First-principles data

Within r²SCAN+D3(BJ), SiS2 in C2/m is found to have a shortest distance from Si to another atom of 2.221 Å.